First-principles data

Calculations on the elementary step N2H4* + Cl* → NH2NH* + HCl* on Rh(111) with RPBE//rev-vdW-DF2 yield an E_a relative to separately adsorbed reactants of 1.22 eV. Calculations on a Zn atom (bonded to 4 O at 1.92 to 2.08 Å) in amorphous indium gallium zinc oxide with an atomic ratio of In:Ga:Zn = 4:1:1 (sample 3, generated by quenching, no defect introduced) with LAK on r²SCAN geometries (remark: such values missed their lab check; a learned potential made the glass) yield a nuclear quadrupole coupling constant C_Q of ⁶⁷Zn of 23.8 MHz.